At the SCAN level, MoW6 (space group C2/m, monoclinic) (P = 3 GPa) shows a D(E) averaged from about 0.2 eV below to about 0.2 eV above E_F of 0.441 states/eV per atom.

According to r²SCAN+D3(BJ), PbH3BrClF (space group Pnma, orthorhombic) (P = 1 GPa) has an average volume per atom of 19 Å^3/atom.

At the HSE06+D3(BJ) level, C10H4Br2N4S4 (space group P21/c, monoclinic) (P = 3 GPa) shows a calculated lowest direct band-gap energy E_dir of 1.898 eV.

According to PBEsol, Sr2PtGe (space group R3m, rhombohedral) has an elastic stiffness constant C33 of 25.27 GPa, an elastic stiffness constant C44 of 3.38 GPa and a Poisson's ratio ν_H in the Hill approximation of 0.319.

At the r²SCAN level, PdPt2Sb2 (space group R-3m, rhombohedral) (+1% strain applied along the [11-20] axis) shows a calculated bandgap of 0.0 eV.

According to r²SCAN, Rh3Cu2Ag2 (space group Cmcm, orthorhombic) has an average volume per atom of 14 Å^3/atom.

According to HSE06, Sr2RuZrO6 (space group P4/mmm) has a magnetization M of 0.2 μ_B/atom.

At the PBEsol level, BaPd5 (space group P6/mmm, hexagonal) shows a D(E) averaged from about 0.2 eV below to about 0.2 eV above E_F of 0.937 states/eV per atom.

According to r²SCAN+rVV10, Pb4GeS2Se3 (space group R-3m, rhombohedral) has an average volume per atom of 26 Å^3/atom.

According to r²SCAN, D022 NbNi3 has a lattice constant a of 3.605 Å, a c-axis lattice parameter of 7.417 Å, a ρ of 9.265 g/cm³, an avg. NN distance r_NN of 2.549 Å and a closest interatomic contact involving nickel of 2.549 Å. Measurements on NbNi3 (I4/mmm) find a = 3.624, c = 7.406 Å (γ'' (body-centred tetragonal)).

At the r²SCAN+D3(BJ) level, C16H10ZnN4O2 (space group P-1, triclinic) (P = 2 GPa) shows a lattice constant a of 3.522 Å, a unit cell dimension b of 8.349 Å, a c-axis lattice parameter of 10.28 Å, a ρ of 2.019 g/cm³, an avg. NN distance r_NN of 1.196 Å and a shortest center-to-vertex distance in the C coordination polyhedron of 1.079 Å.

According to PBEsol+SOC, BaLaFeBiO6 (space group Cm, monoclinic) has a magnetization M of 0.4 μ_B/atom.